Simulation summary

DFT (PBEsol) run on monoclinic In₄HgTe₃ (P2/c), neutral vacancy on the indium sublattice (next to 2 Hg and 4 Te), 32-atom cell, μi = μi(pure element) finished: defect formation energy = 0.51 eV
DFT (LDA) run on monoclinic CsTaP₂O₈ (C2/m), neutral phosphorus self-interstitial, 48-atom cell, μi = μi(pure element) (remark: doubtful: it includes the strain energy of another functional's geometry) finished: defect formation energy = 3.02 eV
SevenNet-l3i5 (machine-learned potential) run on tetragonal IrCo₃Ag₃Cu (P-4m2), neutral vacancy on the cobalt sublattice (next to 4 Ag, 4 Co and 4 Cu), 32-atom cell, μi = μi(pure element) finished: defect formation energy = 0.24 eV
PET-OMat-S (machine-learned potential) run on cubic CoPd₇ (Fm-3m), neutral vacancy on the palladium sublattice (next to 12 Pd), 32-atom supercell, Pd-rich conditions finished: defect formation energy = 1.18 eV
DFT (PBEsol) run on CaSn2S4 (Ama2), neutral Sn-on-S antisite (4-fold site), 28-atom cell, from the pure elements finished: defect formation energy = 2.25 eV
hybrid DFT (HSE06) run on hexagonal TaWIr₆ (P-6m2), neutral hydrogen interstitial defect, 24-atom cell, μi = μi(pure element) (remark: doubtful: it includes the strain energy of another functional's geometry) finished: defect formation energy = 0.87 eV
r2SCAN+SOC run on orthorhombic Zr₃PtN (Cmcm), neutral vacancy on the zirconium sublattice (15-fold site), 30-atom cell, μi = μi(pure element) (remark: doubtful: it includes the strain energy of another functional's geometry) finished: defect formation energy = 3.83 eV
DFT (r2SCAN) run on hexagonal VNiGa (P6₃/mmc), neutral vanadium on the gallium site, 36-atom cell, μi = μi(pure element) (remark: doubtful) finished: defect formation energy = -0.83 eV
DFT (r2SCAN) run on orthorhombic ordered In₀.₅Sc₀.₅N (Pmc2₁), neutral vacancy on the indium sublattice, 32-atom cell, μi = μi(pure element) finished: defect formation energy = 6.67 eV
r2SCAN+SOC run on Ba5Bi2P (P-1), neutral Bi vacancy, 32-atom cell, from the pure elements (remark: doubtful: it includes the strain energy of another functional's geometry) finished: defect formation energy = 3.44 eV
PET-OMat-S (machine-learned potential) run on trigonal Sn₅Ge₂Si₅ (P3m1), neutral silicon on the germanium site (site 2 of 2), 36-atom cell, μi = μi(pure element) finished: defect formation energy = 0.14 eV
DFT (PBEsol) run on tetragonal Ti₂Pd₂Ni₂InAl (P-4m2), neutral vacancy on the palladium sublattice, 32-atom cell, μi = μi(pure element) finished: defect formation energy = 1.56 eV